DFT results

formula  symmetry  method  theoretical band gap [eV]  measured
MgPd2In  Fm-3m  DFT (r2SCAN)  0.00  -
thallium iron selenide (TlFeSe₂)  C2/m  hybrid DFT (HSE06)  1.81  band gap 0.68 eV (electrical conductivity vs temperature)
Na-Ra-Pt compound Na₃Ra₅Pt  I4mm  DFT (r2SCAN)  0.00  -
thorium telluride (ThTe₅)  P4/mcc  r2SCAN+rVV10  0.00  -
NaMoO₃(OH)·H₂O  P2₁  hybrid DFT (HSE06)  3.73  -
zinc beryllium telluride (ZnBeTe₂)  I4̄2d  hybrid DFT (HSE06)  2.78  -
BaMgGeS₄  I4̄  hybrid DFT (HSE06)  3.53  -
AgI  Cm  hybrid DFT (HSE06)  2.27  AgI (phase not stated): band gap 2.8 eV (298 K)
potassium silver niobium oxide (KAgNb₂O₆)  R3  hybrid DFT (HSE06)  3.60  -
lithium scandium fluoride (Li₁₂ScF₁₅)  C2/m  hybrid DFT (HSE06)  9.14  -
omeiite (OsAs2)  Pnnm  hybrid DFT (HSE06)  1.27  optical gap 0.9 eV (298 K, approximate, diffuse reflectance)
K3Cd2F7  Cmc21  DFT (r2SCAN)  4.44  -